DFT results

Within vdW-DF-cx, a free-standing 2D crystal of ZrSeTe (+1.5% in-plane biaxial strain) (remark: doubtful) is found to have a workfunction of 4.9 eV.